We ran PBEsol on HSE06 geometries on P at the O position in indium gallium zinc oxide InGaZnO4 [P2/m] (Ga and Zn ordered in rows, charge 0, spin 1/2, on the O site with 2 Ga and 2 Zn at a mean 2.03 Å, about Cs symmetry, nucleus: Ga with 3 O at 1.84 to 1.90 Å and 1 P at 2.21 Å, 2.21 Å from the atom with the most spin, mean of 2 alike) (remark: this charge is never the stable one; the isotropic part lacks core polarization) and found that its isotropic ⁶⁹Ga hyperfine coupling a is -58.1 MHz and its axial ⁶⁹Ga hyperfine coupling b (A∥ = a + 2b) is -1.09 MHz. We ran DFT-PBEsol on the band of the O-H stretch of OH bonded to Si (one mode per cell) at the reacting site after the step O-HfCl3* + H2O → O-HfCl2(OH)* + HCl (earlier: HfCl4 binds at O-H and loses Cl as HCl) on α-cristobalite SiO2(101) surface with 4.9 single silanol groups per nm² (slab model with a cell area of 1.6 nm²) (remark: not checked against measurements; the product may have lower forms) and found that its infrared intensity (per cell, field normal to the surface) is 6.6 km/mol.